Crystal & Space group & Case & Theory & Remark & Result \\
\hline
SbB2O2F5 & P-1 & - & DFT-r2SCAN & - & magnetic moment 0.0 μB per atom \\
S4O4 & Immm & - & r²SCAN+rVV10 & - & volume 19 Å³ per atom \\
CuCoAsO5 & P2_1/c & - & r²SCAN+U+rVV10 & the magnetic order is undecided & magnetic moment 0.0 μB per atom \\
ScTa3N6 & Ibca & - & DFT-r2SCAN & - & magnetic moment 0.0 μB per atom \\
NiAs-type IrSn & - & - & the RPA on formation and cohesion (on r²SCAN's orbitals) & from white Sn & formation energy by the RPA -0.32 eV per atom \\
Fe3ScO6 & R-3 & - & DFT-HSE06 & - & formation energy -2.2 eV per atom \\
Y3SbO6 & I2_13 & - & DFT-HSE06 & - & calculated least direct gap 3.53 eV; calculated band gap with spin-orbit coupling 3.51 eV \\
HoPtAu & P-62m & (20-21) face & DFT-r2SCAN & - & surface energy 1.2 J/m² \\